DFT results

formula; symmetry; case; theory; remark; result
Al₄Ni₃Co; Pmmm, no. 47; Li-for-Ni substitution (Li_Ni) (site 2 of 2), sublattice concentration 1/12; TM; -; "spin polarization P close to the Fermi level 0.73 %; largest local spin magnetic moment μ_spin 0.483 Bohr magnetons"
indium bismuthide; P4/nmm, no. 129; Mn-for-In substitution (Mn_In), sublattice concentration 1/16; r2SCAN; -; "spin polarization P close to the Fermi level 6.32 %; net spin magnetic moment per cell 4.431 Bohr magnetons; largest local spin magnetic moment μ_spin 4.528 Bohr magnetons"
NiPt₂Co; Pmm2, no. 25; (110) slab, film thickness 6.5 Å; r2SCAN+rVV10; doubtful; spin polarization P close to the Fermi level -72.11 %
NbVRa₂O₆; I4/mmm, no. 139; Gd-for-Ra substitution (Gd_Ra), sublattice concentration 1/6; PBEsol; not the ground state; "spin polarization P close to the Fermi level -4.23 %; largest local spin magnetic moment μ_spin 6.771 Bohr magnetons"
Pd₂CeSi₂; -; (100) slab, around 8 angstroms thick, outermost cerium swapped out for strontium; r2SCAN; doubtful; spin polarization P close to the Fermi level 17.96 %
Heusler Fe₂MnSi; -; Be-for-Fe substitution (Be_Fe), x_Be = 25%; PBEsol; doubtful: the average over energy may be far from the value at the Fermi level itself, and can even change the other way; spin polarization P close to the Fermi level 70.81 %
perovskite NiLaO₃; R3̄c, no. 167; vanadium-for-La substitution, sublattice concentration 1/8; r2SCAN; -; spin polarization P close to the Fermi level 92.92 %
Ni4Cu3Zn; I4/mmm; (100) surface, 4.0 Å film; PBEsol; -; "spin polarization P close to the Fermi level -61.81 %; largest local spin magnetic moment μ_spin 0.363 Bohr magnetons"